DFT results

Task: estimate the HSE06 result for monoclinic Ti-Pd compound Ti2Pd3 in C2/m.
Answer: density of states within about 0.4 eV of the Fermi level 0.517 states/eV per atom

Q: What does rev-vdW-DF2 give for Br substituting for S (site 4 of 4) in Ta2CuS4 in P3m1 (1 in 16)?
A: The density of states within about 0.4 eV of the Fermi level is 0.330 states/eV per atom.

Task: estimate the GGA-PBEsol result for Se substituting for B in YNi3AuB in P-31m (1 in 6).
Answer: density of states within about 0.4 eV of the Fermi level 0.502 states/eV per atom

Q: What does HSEsol give for a N_P center (site 1 of 2) in trigonal In6P2As3Sb in P3m1 (substituted fraction x = 1/6)?
A: The density of states within about 0.4 eV of the Fermi level is 0.366 states/eV per atom.

Task: estimate the HSE12s result for a neutral Vac_Mg center (next to 2 Al, 6 Ga and 4 Mg) in orthorhombic Mg-Ga-Al compound Mg6Ga5Al in Immm (36-atom simulation cell).
Answer: density of states within about 0.4 eV of the Fermi level 0.322 states/eV per atom

Q: What does r²SCAN give for rhombohedral In2Ga2N3As in R3m?
A: The density of states within about 0.4 eV of the Fermi level is 0.065 states/eV per atom.

Task: estimate the HSE06 result for a neutral Vac_C center (site 2 of 4) in rhombohedral Hf2Zr5C7 (hafnium zirconium carbide) in R-3m (42-atom simulation cell).
Answer: density of states within about 0.4 eV of the Fermi level 0.111 states/eV per atom

Q: What does GGA-PBEsol give for triclinic Fe-Pt-Ni compound Fe3Pt2Ni2 in P-1?
A: The density of states within about 0.4 eV of the Fermi level is 1.052 states/eV per atom, the spin polarisation near the Fermi level is -34.41 % and the largest spin moment on one atom is 2.784 μB.

Task: estimate the MS0 result for hexagonal Nb-Rh-Al compound Nb2RhAl3 in P6_3/mmc.
Answer: density of states within about 0.4 eV of the Fermi level 0.552 states/eV per atom

Task: estimate the r²SCAN result for a neutral Vac_Pd center (site 2 of 5) in tetragonal Nb-Pd-Al compound NbPd14Al in P4/mmm (32-atom simulation cell).
Answer: density of states within about 0.4 eV of the Fermi level 0.935 states/eV per atom

Q: What does optPBE-vdW give for hexagonal Mg-Ag-Zn compound MgAg3Zn3 in P6_3/m?
A: The density of states within about 0.4 eV of the Fermi level is 0.268 states/eV per atom.

Q: What does GGA-PBEsol give for BaOsRhP2 in I-4m2?
A: The density of states within about 0.4 eV of the Fermi level is 0.399 states/eV per atom.